Computed values

crystal & symmetry & theory & result \\
\hline
Ti$_{3}$Mo$_{2}$Ir & No. 65 & r²SCAN & density of states at the Fermi level with spin-orbit coupling 0.83 per eV per atom \\
Co$_{2}$ZrIn & No. 225 & r²SCAN & stiffness matrix element C$_{11}$ 230 GPa; stiffness matrix element C$_{12}$ 88.3 GPa; stiffness matrix element C$_{44}$ 100 GPa \\
Rh2PtSb & P4/mmm & r²SCAN & stiffness matrix element C$_{11}$ 333 GPa; stiffness matrix element C$_{12}$ 160 GPa; stiffness matrix element C$_{13}$ 174 GPa; stiffness matrix element C$_{33}$ 330 GPa; stiffness matrix element C$_{44}$ 103 GPa; stiffness matrix element C$_{66}$ 83.8 GPa \\
Rb$_{2}$BiHBr$_{6}$ & No. 8 & r²SCAN+rVV10 & Rb-site V$_{zz}$ 1.33 ×10²¹ V/m²; Rb quadrupolar asymmetry parameter η$_{Q}$ 0.48; absolute value of the nuclear quadrupole coupling constant of rubidium 4.31 MHz; highest zero-field quadrupole resonance frequency of the Rb nuclei 2.24 MHz; Bi-site V$_{zz}$ -6.07 ×10²¹ V/m²; Bi quadrupolar asymmetry parameter η$_{Q}$ 0.28 \\
Mn2SnS4 & Imma & r²SCAN & atomic volume 20.8 A^3/atom \\
Sr2ScTaO6 & C2/m & r²SCAN shifted to the HSE06 gap & photon energy hν at the 1 per micron onset of direct absorption 5.29 eV; calculated E$_{onset}$ − E$_{g}$ 0.28 eV; photon energy hν at the 10 per micron onset of direct absorption 5.57 eV; direct contribution to the absorption coefficient at 589 nm 0.00 per μm; theoretical maximum power conversion efficiency of a 0.5 μm thick solar cell from direct absorption 0.0 % \\
Ni$_{5}$AlP & No. 123 & r²SCAN & Al-site V$_{zz}$ -0.38 ×10²¹ V/m²; Al quadrupolar asymmetry parameter η$_{Q}$ 0.00; absolute value of the nuclear quadrupole coupling constant of aluminum 1.34 MHz; highest zero-field quadrupole resonance frequency of the Al nuclei 0.402 MHz; P-site V$_{zz}$ 1.70 ×10²¹ V/m²; P quadrupolar asymmetry parameter η$_{Q}$ 0.00 \\
AgRhMo$_{2}$O$_{8}$ & No. 164 & r²SCAN & atomic volume 14.9 A^3/atom \\
Y$_{2}$PdPt$_{3}$In$_{2}$ & No. 156 & r²SCAN & absorptive part of the interband relative permittivity at 0.5 eV 95; absorptive part of the interband relative permittivity at 0.75 eV 48; absorptive part of the interband relative permittivity at 1 eV 26; absorptive part of the interband relative permittivity at 1.25 eV 23; absorptive part of the interband relative permittivity at 1.5 eV 14; absorptive part of the interband relative permittivity at 2 eV 11 \\
CsLi$_{3}$At$_{4}$ & No. 6 & r²SCAN+rVV10 & energy above the hull (EAH) 12 meV per atom; density 5.27 g/cm^3; heat of formation with spin-orbit effects included -1.134 eV per atom \\
Y$_{2}$ScIn & No. 123 & r²SCAN & absorptive part of the interband relative permittivity at 0.5 eV 49; absorptive part of the interband relative permittivity at 0.75 eV 37; absorptive part of the interband relative permittivity at 1 eV 31; absorptive part of the interband relative permittivity at 1.25 eV 35; absorptive part of the interband relative permittivity at 1.5 eV 28; absorptive part of the interband relative permittivity at 2 eV 15 \\
Mn$_{2}$Al$_{13}$ & No. 2 & r²SCAN & E$_{form}$ -0.06 eV per atom \\
CaYCuS$_{3}$ & No. 11 & r²SCAN + spin-orbit coupling & magnitude of the valence-band spin splitting 0.00 meV; coefficient α of the SOC-induced valence-band spin splitting 0.00 eV Å; energy separation of the spin-split conduction bands 0.00 meV; spin-splitting strength α in the conduction band 0.00 eV Å \\
K$_{2}$WF$_{7}$ & No. 15 & r²SCAN+U & local magnetic moment on W 0.47 μB \\
FeAl6Ge2 & P-62m & r²SCAN & atomic volume 15.8 A^3/atom \\
Ca2CdBiSb & Cmc21 & r²SCAN & r2SCAN gap without SOC 0.42 eV \\
Li$_{2}$MgSi & No. 215 & HSE & calculated minimum direct band gap 0.59 eV; calculated band gap including spin-orbit coupling 0.48 eV \\
C$_{10}$H$_{8}$BrNO$_{3}$ & No. 4 & HSE & calculated minimum direct band gap 3.87 eV; calculated band gap including spin-orbit coupling 3.77 eV \\
C$_{11}$H$_{17}$N$_{5}$O & No. 2 & r²SCAN+rVV10 shifted to the HSE06 gap & photon energy hν at the 1 per micron onset of direct absorption 6.40 eV; calculated E$_{onset}$ − E$_{g}$ 0.15 eV; photon energy hν at the 10 per micron onset of direct absorption 6.64 eV; direct contribution to the absorption coefficient at 589 nm 0.00 per μm; theoretical maximum power conversion efficiency of a 0.5 μm thick solar cell from direct absorption 0.0 % \\
NaLaI$_{4}$ & No. 10 & r²SCAN & r2SCAN gap without SOC 2.90 eV \\
Y3NS3 & Pnma & r²SCAN & E$_{form}$ -2.29 eV per atom \\
ScPtCu$_{4}$ & No. 216 & r²SCAN & reflectivity at 450 nm 58 %; reflectivity at 550 nm 50 %; reflectivity at 633 nm 46 %; reflectivity at 650 nm 48 % \\
Sc3MgNi8 & R3m & r²SCAN & mean net atomic charge of Sc from Bader analysis 1.51 e; mean net atomic charge of Mg from Bader analysis 1.55 e; mean net atomic charge of Ni from Bader analysis -0.76 e \\
Cs$_{3}$Rb$_{2}$Cl$_{3}$F$_{2}$ & No. 139 & HSE & calculated minimum direct band gap 5.88 eV; calculated band gap including spin-orbit coupling 5.82 eV \\